DFT results

According to HSE06, Co2PdPtNi8 (C2/m) (remark: doubtful) has an energy of mixing ΔE_mix (reference states: CoPdNi₄ and CoPtNi₄, both in space group Cmmm) of -25.92 meV per atom.